When Cu2PtAl3 in #123 is calculated with SevenNet-l3i5 (machine-learned potential), the E_form is -0.49 eV per atom.

When Nb4W5 in #139 (+1.2% [110] uniaxial strain) is calculated with PBEsol+DMFT, the maximum PM-phase persistent d-shell moment is 0.068 μ_B, the instantaneous d-shell moment (maximum over sites) is 1.715 μ_B and the quasiparticle mass renormalization is 1.044.

When Nb2CuCS2 in #156 is calculated with PBEsol, the E_form is -0.82 eV per atom.

We ran vdW-DF-cx on In2Ga7 in #162 (remark: doubtful: it includes the strain energy of another functional's geometry) and found that its E_form is 0.03 eV per atom.

When CaMgPt4 in #216 is calculated with SevenNet-0 (machine-learned potential), the longitudinal wave velocity of the polycrystalline aggregate is 3.799 km s⁻¹, the transverse elastic wave velocity in the polycrystal is 1.357 km s⁻¹ and the Debye temperature Θ_D from the average sound velocity is 174.1 K.

We ran r²SCAN on NbOs3 in #221 and found that its bulk modulus B_0 is 345 GPa.

When Ta2VFe3 in #166 (under biaxial strain of +4.5% in the (0001) plane) is calculated with PBEsol, the magnetic moment per atom is 0.00 μ_B/atom.

We ran r²SCAN on BaSr2Mg3O6 in #5 and found that its effective mass of electrons is 0.42 m_e.